## bare Mo(110), C atom (bonded to 2 H, O and C) of intact adsorbed SiMe3(OEt), coverage 0.89 per nm²
PBEsol ΔSCF on r2SCAN+rVV10 geometries results
remark: not checked against measurements
core-level C 1s binding-energy shift (relative to C bonded to 2 H, O and C in gaseous SiMe3(OEt), after adding the adsorbate-free surface's work function): -0.80 eV

## α-cristobalite SiO2(101) with 4.9 single silanols per nm², C atom (in C3H7O2Si; bonded to 3 H and Si; one of 2 alike) of the adsorbed product of the step O-SiMe2(NMe2)* + HCOOH → O-SiMe2(O2CH)* + HNMe2 (earlier: SiMe2(NMe2)2 binds at O-H and loses NMe2 as HNMe2), coverage 0.61 per nm²
HSE06 ΔSCF on r2SCAN+rVV10 geometries results
remark: not checked against measurements; the product may have lower forms
core-level C 1s binding-energy shift (relative to C bonded to 3 H and Si in gaseous SiMe2(NMe2)2): 0.52 eV

## Si(110):H with a single H on every topmost Si atom, C atom (in C5H9O2; bonded to H and 2 C) of reacted acetylacetone (enol) (turned into C5H9O2 (with H from the slab, on Si)), coverage 0.80 × 10¹⁴ cm⁻²
PBEsol ΔSCF on r2SCAN+rVV10 geometries results
remark: not checked against measurements; other products may be lower
core-level C 1s binding-energy shift (relative to C bonded to H and 2 C in gaseous Hacac): -1.47 eV

## amorphous Al$_{2}$O$_{3}$ surface with OH at an areal density of 7.2 nm⁻², C atom (in a molecule with no bond to the surface; bonded to H, N and C; one of 2 alike) of intact adsorbed pyrrole, coverage 0.90 × 10¹⁴ cm⁻²
PBEsol ΔSCF on r2SCAN+rVV10 geometries results
remark: not checked against measurements; one small patch, and a learned potential made the glass; the surface is metastable, as it has a lower form; a bond of the surface opens
core-level C 1s binding-energy shift (relative to C bonded to H, N and C in gaseous pyrrole): -1.08 eV